compound, space group, system, theory, remark, result
hexagonal AlSc₂N, #194, "C_N, C doping level: 25%", BLYP, -, DOS within ~0.4 eV of EF 0.576 states/eV per atom
monoclinic TiTa₃C₃Si, #8, "Ti_Ta⁰ (site 3 of 3), 24-atom host supercell, chemical potentials taken from the elemental phases", DFT-HSE06, doubtful: it includes the strain energy of another functional's geometry, defect formation enthalpy ΔHf -0.5 eV